Calculated properties

Q: What does Boltzmann equation in the hybrid HSE06 give for melilite-type Y2Be2GeO7?
A: The κ_C/(κ_P + κ_C) at 300 K (phonon BTE, HSE06) is 11.97 %, the mean relative phonon linewidth at 300 K (HSE06) is 2.4 % and the average κ_L at 300 K (HSE06, BTE) is 4.69 W m-1 K-1.

Q: What does r2SCAN give for SnSi2O6 in C2/c?
A: The shear modulus of elasticity is 66 GPa and the E-modulus is 165 GPa.

Q: What does r2SCAN with independent particles and HSE06's gap, where absorption reaches 1 per μm give for Cs2P2S6 in Immm, orthorhombic (remark: by direct transitions alone, 0.23 eV above the indirect gap)?
A: The absorption onset (α = 1 μm⁻¹) is 3.05 eV.

Task: estimate the r2SCAN result for SrIn4 in C2/m.
Answer: volumetric mass density 6.38 g/cm³, decomposition energy ΔE_d (compound minus competing phases) -10 meV/atom, crystal binding energy relative to isolated atoms 2.68 eV/atom and total DOS at the Fermi energy 0.32 per eV per atom

Q: What does r2SCANh give for Rb2VO3 in Cmce, orthorhombic?
A: The calculated E_g is 2.04 eV.

Q: What does G₀W₀@PBEsol give for Mg3TaIr4 in P4/mmm, tetragonal (start: PBEsol)?
A: The PBEsol+G0W0 quasiparticle lifetime of electrons 2 eV above the Fermi level is 13.7 fs, the electron inelastic mean free path at 2 eV (G0W0 on top of PBEsol) is 5.9 nm, the inelastic lifetime τ of 2 eV holes from PBEsol-based G0W0 is 9.6 fs, the hole inelastic mean free path at 2 eV (G0W0 on top of PBEsol) is 2.7 nm and the electron inelastic mean free path at 5 eV (G0W0 on top of PBEsol) is 1.8 nm.

Q: What does r2SCAN, from the Fermi surface give for triniobium aluminide in P63/mmc, hexagonal?
A: The mean plasma energy ħω_p is 3.89 eV.

Q: What does Boltzmann equation in r2SCAN, with Te's mass set to 31 give for stannite Cu2ZnSiTe4 in I-42m, tetragonal (temperature: 300, grain: 20, mass of: Te, mass: 31.0)?
A: The average lattice thermal conductivity at 300 K (BTE, r2SCAN) with the atomic mass of one element changed is 10.13 W m-1 K-1, the maximum directional κ_L at 300 K from the r2SCAN phonon Boltzmann transport equation with one element's mass modified is 10.78 W m-1 K-1, the r2SCAN BTE phonon thermal conductivity κ_ph in the direction of poorest heat conduction at 300 K, with one element assigned a different mass is 8.81 W m-1 K-1, the r2SCAN-BTE phonon thermal conductivity anisotropy factor (highest/lowest direction) at 300 K after changing the atomic mass of one element is 1.22, the κ_lat (avg., isotopically pure, 300 K, r2SCAN-BTE, mass of one element modified) is 10.41 W m-1 K-1 and the average phonon linewidth-to-frequency ratio at 300 K from the r2SCAN Boltzmann transport equation with the mass of one element modified is 1.95 %.